Calculated properties

Within r²SCAN, Ca₂FeAlO₅ (space group Pnma) is found to have a smallest spin wave velocity of 1.7 km/s. Lu4Ir7Ge6 (space group Im-3m) was studied in r²SCAN, where its magnitude of e²qQ/h at the Ge site equals 0.423 MHz and its highest NQR transition frequency for Ge equals 0.071 MHz. Sr₂Ir₂Si (space group C2/c) was studied in r²SCAN, where its magnitude of e²qQ/h at the Ir site equals 661 MHz and its highest NQR transition frequency for Ir equals 350 MHz. CsNaAu (space group I4/mmm) was studied in r²SCAN, where its electric field gradient V_zz at Au equals -3.33 ×10²¹ V/m², its EFG asymmetry parameter η at the Au site equals 0.00, its magnitude of e²qQ/h at the Au site equals 44.1 MHz and its highest NQR transition frequency for Au equals 22.0 MHz. Within r2SCAN+rVV10, BaAu₂SnSb (space group I-4m2) is found to have an electric field gradient V_zz at Au of -12.8 ×10²¹ V/m² and an EFG asymmetry parameter η at the Au site of 0.26. AuSbO4 (space group Cc) was studied in r²SCAN, where its √⟨u²⟩ per Cartesian component for Au at 0 K equals 0.027 Å, its √⟨u²⟩ per Cartesian component for Sb at 0 K equals 0.029 Å and its √⟨u²⟩ per Cartesian component for O at 0 K equals 0.056 Å. Within HSE06, CsLiAmO3 (space group Cmcm) is found to have a calculated minimum direct band gap of 1.84 eV. SrCu₂GeSe₄ (space group Ama2) was studied in GW (G₀W₀@r2SCAN), where its calculated minimum direct band gap equals 1.90 eV, its quasi-particle pole strength at the valence band top equals 0.71, its quasiparticle residue at the bottom of the conduction band equals 0.77, its calculated energy gap including spin-orbit interaction equals 1.76 eV and its calculated minimum direct band gap with spin-orbit coupling equals 1.90 eV. Within r2SCAN + SOC, MnCo₄Ga₅ (space group P4/mmm) is found to have a Mn orbital moment for magnetization along the c axis of 0.022 μB and a Mn orbital moment for magnetization along the a axis of 0.011 μB. The 193Ir Mössbauer spectrum of Mg₃Ni₂IrIn₃ (space group P-62m) was studied in r²SCAN, where its quadrupole splitting ΔE_Q of Ir equals 0.72 mm/s, its electric field gradient V_zz at Ir equals 4.68 ×10²¹ V/m² and its EFG asymmetry parameter η at the Ir site equals 0.00. MgCoMn₃O₈ (space group Cm) was studied in r2SCAN+U, where its electron band mass equals 1.40 m_0. Within r²SCAN, a Cu interstitial (Cuᵢ) in a-Sc₂O₃ (average over sites) (remark: the same calculation in HSE06 failed its lab check; a learned potential made the glass) is found to have an E(2+/3+) - E_VBM of 0.57 eV and an E(+/3+) - E_VBM of 1.02 eV. Mn₂Rh₉Cu (space group P4/mmm) was studied in r2SCAN + SOC, where its magnetocrystalline anisotropy energy per unit volume equals 0.56 MJ/m³ and its anisotropy energy E_ani equals 0.29 meV per magnetic atom. Within r2SCAN + SOC, Ni₂Pd (space group I4/mmm) is found to have a magnetocrystalline anisotropy energy per unit volume of -0.42 MJ/m³ and an anisotropy energy E_ani of -0.047 meV per magnetic atom. The 197Au Mössbauer spectrum of AuSc₄N₃ (space group P6₃/mmc) was studied in r²SCAN, where its quadrupole splitting ΔE_Q of Au equals -2.32 mm/s, its electric field gradient V_zz at Au equals -21.9 ×10²¹ V/m² and its EFG asymmetry parameter η at the Au site equals 0.00. Within r2SCAN with HSE06 band edges, a Ti-on-Sr antisite (TiSr) in tausonite (SrTiO₃) (in the growth regime where the defect forms most readily) (remark: further charges may be stable; The perfect crystal gains by a distortion that a defect or a carrier set off in another calculation, so it is probably unstable at 0 K, and these numbers are for the undistorted form) is found to have a formation energy (E_F = E_g/2) of -1.30 eV.